MoBr2Cl2 [C2/m, no. 12] was studied in rVV10, where its MoBr4–MoCl4 mixing energy (C2/m endmembers as reference) equals -8.787 meV per atom and its polycrystalline Poisson's ratio ν (Hill average) equals 0.308.
MoBrCl3 [C2/m, no. 12] was studied in HSE (remark: doubtful: it includes the strain energy of another functional's geometry), where its MoBr4–MoCl4 mixing energy (C2/m endmembers as reference) equals -6.808 meV per atom.